Calculated properties

r2SCAN gives CaPdH [Pmma, orthorhombic] a V/N of 15.1 A^3/atom.

PBEsol gives BYF (BaY2F8) [C2/m, monoclinic] (temperature: 300) a lattice thermal conductivity along the most conductive direction at 300 K from the Boltzmann transport equation with PBEsol of 2.80 W m-1 K-1, a smallest eigenvalue of the κ_lat tensor at T = 300 K (PBEsol) of 2.06 W m-1 K-1, a ratio of highest to lowest directional phonon thermal conductivity at 300 K calculated with PBEsol of 1.4, a κ_l,avg (300 K, isotopically pure, BTE, PBEsol) of 2.34 W m-1 K-1, a phonon ⟨Γ/ω⟩ at 300 K (PBEsol, BTE) of 4.1 % and a Λ_50 (PBEsol phonon BTE, 300 K) of 5.7 nm.

PBEsol predicts that La3SiH4 [P4/mmm, tetragonal] has a ρ(300 K) for 8 nm × 8 nm wire of 75.3 uOhm cm.

r2SCAN+rVV10 gives Sc4NI5 [C2/m, monoclinic] an E_form of -1.38 eV atom⁻¹.

r2SCAN, from the Fermi surface predicts that BaHf4S8 [R-3m] has an average plasma frequency of 2.82 eV.

HSE06, of the electrons alone, at long wavelengths gives NaN3 [Pmmn] a Δn of 0.424 and a refractive index n of 1.536. Experimentally, NaN3 (R-3m) has a size of the birefringence of 0.36 (at 589 nm) and a refractive index of 1.38 (in the basal plane).

HSE06+D3 predicts that HgHCO2 [C2/m] has a V/N of 15.3 A^3/atom.

PBEsol, for the best-conducting or the mean polarisation gives Li3Sn2 [I4/mmm, tetragonal] (wavelength: 800, thickness: 10) a first plasmon energy E_p (best-conducting or mean polarisation) of 12.36 eV.